Simulation summary

With r2SCAN on r2SCAN+rVV10 geometries, we obtain for a surface Ta atom (bonded to 5 N, and to C of the adsorbate; 0.5 Å below the adsorbate-free surface's top heavy atom) beside intact adsorbed acetone on structurally distorted (100)-oriented cubic TaN with a bare surface (adsorbed at a surface density of 0.65 × 10¹⁴ per cm²) (remark: the thin slab distorts; the surface is metastable, as it has a lower form) a Bader atomic charge q(Ta) in the electronic ground state of 1.89 e and a Ta Bader charge (core-hole state, incl. hole charge) of 1.37 e.